{"formula": "ZrO2/SiO2 bilayer on (001) silicon", "case": "O atom (bonded to 2 Si at 1.64 to 1.66 Å with an angle of 142°; 3.2 Å from the defect's centre; at the Si/SiO2 interface at the channel's upper face) at interstitial H (charge -1; 2.8 Å into the amorphous SiO2 from the Si/SiO2 interface at the channel's upper face) in a stack", "xc": "PBEsol ΔSCF on HSE06 geometries", "remark": "atoms' shifts narrowly missed their lab check; one small model of the interface; atoms move off their sites", "defect-induced shift in the O 1s binding energy of the same atom [eV]": -0.07, "initial-state contribution to the O 1s core-level shift relative to the same atom without the defect [eV]": -0.08, "screening part of the defect-induced O 1s core-level shift (same atom, with vs. without the defect) [eV]": 0.01}
{"formula": "NH4⁺-assisted Si–Ge cleavage by aqueous HF2⁻ in the SiH(GeH3)2-GeH3 model of SiGe", "case": "reactants plus 3 explicit H2O, preformed etchant complex conc. 1 M, associative mechanism", "xc": "LC-ωPBE-D3(BJ)/SMD//B3LYP-D4", "remark": "this method missed its lab check; ωB97M-V's barriers for Ge and SiGe are far above those from measured etch rates", "Gibbs free energy barrier at 25 °C (largest rise from the reactants or any preceding minimum) [kJ/mol]": 117.3, "log10(k_Eyring/s⁻¹) per bond at 25 °C with 1 mol/L pre-associated etchant": -7.7}
{"formula": "InP (indium phosphide)", "case": "B–H defect pair (B_In–H_i), charge 0, spin 1/2, about C3v symmetry, nucleus: In with 4 P at 2.54 to 2.55 Å, 2.54 Å from the atom with the most spin, mean of 3 alike", "xc": "r²SCAN on HSE06 geometries", "remark": "this charge is never the stable one", "spin-up minus spin-down electron count in the atom's Voronoi cell [electrons]": 0.004}
{"formula": "ZnO (zinc oxide)", "case": "O interstitial (O_i), overall spin moment 1 μB when the defect charge is +1, 0 μB when it is 0", "xc": "HISS", "remark": "this method missed its lab check", "transition level ε(0/1+) measured from the VBM [eV]": 1.04, "transition level ε(0/1+) measured down from the CBM [eV]": 2.42}
{"formula": "5-cation-layer (10-10) free-standing slab of La2O3 in the hexagonal P-3m1 phase", "case": "clean slab, indexed to a 3.9 × 3.9 × 6.1 Å bulk cell", "xc": "one-shot HSE06 on r²SCAN+rVV10 orbitals and geometries", "remark": "this method missed its lab check; the k-mesh can miss a band edge", "ionisation energy from the bulk band edge (face with the higher vacuum level) [eV]": 6.39, "bulk-referenced ionization potential on the side with the lower vacuum level [eV]": 6.36}
{"formula": "hydroxylated β-Ga2O3(010), with 5.8 terminal OH and 5.8 bridging OH per nm²", "case": "N atom (in H3N2; bonded to 2 H and N; accepting an H bond from O, donating an H bond to O) of the adsorbed product of the step OH* + N2H4 → NHNH2* + H2O, coverage 0.73 per nm²", "xc": "r²SCAN on r²SCAN+rVV10 geometries", "remark": "the product may have lower forms", "ground-state Bader charge of N [e]": -0.84, "Bader atomic charge q(N) in the core-hole final state, hole charge counted [e]": -0.95, "increase in the adsorbate's Bader electron population with the core hole (an overestimate of the charge transfer)": 0.22}
{"formula": "aqueous conversion of [Co(C5H7O2)(H2O)4]²⁺ (octahedral, singlet, ligand bound by 2 carbonyl O) to [Co(C5H7O2)(H2O)4]²⁺ (octahedral, quintet, ligand bound by 2 carbonyl O)", "case": "ligand, in any protonation state: acetylacetonate", "xc": "LC-ωPBE-D3(BJ)/SMD//B3LYP-D4 with no outer waters", "remark": "not checked against measurements", "standard ΔG at 25 °C [kJ/mol]": -32.7}
{"formula": "zinc-blende ZnS(110), with one H2S for each top Zn, a third of them split into SH and H", "case": "band of the S-H stretch of hydrogen-bonded SH2 bonded to Zn (the higher in wavenumber of 2 such; one mode per cell) at the reacting site before the step S-H* + HfCl4 → S-HfCl3* + HCl, 1.2 nm² cell", "xc": "r²SCAN+rVV10", "harmonic frequency ω [cm-1]": 2259, "harmonic frequency ω of the deuterated analog (D for H) [cm-1]": 1624}
{"formula": "near-interface O interstitial in HfSiO4/Si(001)", "case": "HfSiO4 on the lower Si(001) face, interface 2, 0.5 Å into the Si, bonded to 3 Si for q = +2, to 2 Si for q = -2", "xc": "DFT (r2SCAN)", "remark": "one site in one model; shallow levels aren't counted", "equilibrium charge state for any Fermi level position in the Si gap [e]": 0.00}
{"formula": "a-In-Ga-O (cation ratio In:Ga = 2:1)", "case": "H that isn't a hydroxyl's at an O vacancy holding one H (charge 0; with one electron trapped on metals)", "xc": "DFT (r2SCAN)", "remark": "not checked against measurements; a learned potential made the glass; such forms are almost never the stable ones; most sites may ionize in a larger cell; some sites aren't minima in HSE06; some sites have a separate and much higher structure than the next lower charge's", "average isotropic ¹H hyperfine coupling constant over 6 sites [MHz]": 52, "lowest of 6 site values of the isotropic ¹H hyperfine parameter [MHz]": 25, "isotropic part of the ¹H hyperfine tensor (highest value among 6 sites) [MHz]": 108, "¹H isotropic HFCC std. dev. (1σ, 6 sites) [MHz]": 36}
{"formula": "breaking of the Si-Si bond in SiH(NH2)2-SiH3 by HF in water (silicon-rich nitride modelled as a cluster)", "case": "with 3 extra explicit water molecules and 1 M etchant, via an associative route", "xc": "ωB97M-V/C-PCM//B3LYP-D4", "remark": "this method missed its lab check", "Gibbs energy of the fourth transition state relative to the separated reactants (Si-Si breaks, 25 °C) [kJ/mol]": -20.0, "Gibbs energy of the fourth intermediate relative to the separated reactants, with the bond broken and a new group on the center, 25 °C [kJ/mol]": -46.4, "Gibbs energy of the hydrogen-transfer transition state TS5 referenced to infinitely separated reactants at 25 °C [kJ/mol]": -41.1, "relative Gibbs energy of the post-reaction complex (25 °C, separated reactants as zero) [kJ/mol]": -170.9}
{"formula": "amorphous In-Ga-Zn-O (In:Ga:Zn = 1:3:6)", "case": "Zn atom (neighbours O at 1.89, 1.95 and 2.02 Å; H at 1.71 Å; nearest metal Zn at 2.86 Å; 1.71 Å from the defect) at interstitial H (charge -1; as H on metal; nearest metals Zn at 1.7 Å, Zn at 1.8 Å, Zn at 1.9 Å, Zn at 2.4 Å and Ga at 3.1 Å)", "xc": "LAK on r²SCAN geometries", "remark": "such values missed their lab check; a learned potential made the glass; usually not the lowest form at this charge; includes a lasting rearrangement of the glass; the sign means little, as η is near 1", "⁶⁷Zn quadrupole coupling C_Q (eQV_zz/h) [MHz]": 27.1, "electric field gradient asymmetry parameter": 0.98}
{"formula": "baddeleyite (zirconium dioxide)", "case": "Ge–Y defect pair (Ge_Zr–Y_Zr), charge -1, atom: Y with 7 O at 2.17 to 2.40 Å, part of the defect", "xc": "PBEsol ΔSCF on r²SCAN geometries", "remark": "such values missed their lab check, which had only other elements", "Y 3d binding energy minus that of yttrium substituting for zirconium in charge state -1 [eV]": 0.29}
{"formula": "Ge (germanium)", "case": "C–P defect pair (C_Ge–P_Ge), overall spin moment 0 μB when the defect charge is +1, 1 μB when it is 0", "xc": "DD-r²SCAN", "remark": "the pair isn't bound at some charges", "transition level ε(0/1+) measured from the VBM [eV]": 0.27, "transition level ε(0/1+) measured down from the CBM [eV]": 0.43}
{"formula": "a-In-Zn-O (cation ratio In:Zn = 5:1)", "case": "Zn atom (bonded to 4 O; 2.53 Å from the defect) at interstitial H (charge +1; as a hydroxyl; nearest metals Zn at 2.5 Å, In at 2.6 Å, In at 2.7 Å, In at 2.9 Å and In at 3.1 Å)", "xc": "DFT (r2SCAN)", "remark": "such values missed their lab check; a learned potential made the glass", "⁶⁷Zn quadrupole coupling C_Q (eQV_zz/h) [MHz]": 36.0, "electric field gradient asymmetry parameter": 0.18}
{"formula": "cubic Cu (copper)", "sg": "Fm-3m", "case": "V-N pair (V on Cu's site and interstitial N), 108-site supercell, pair separation 4.08 Å, 1 common host neighbor, N coordinated by 6 Cu", "xc": "DFT (r2SCAN)", "change in relaxation volume upon pair formation [Å³]": -0.1, "largest displacement among the host lattice atoms [angstrom]": 0.15, "partial charge on vanadium from Bader analysis [e]": 1.03, "shortest V-Cu interatomic distance [angstrom]": 2.52, "offset Δr(V) from the lattice site [angstrom]": 0.04, "partial charge on nitrogen from Bader analysis [e]": -1.21}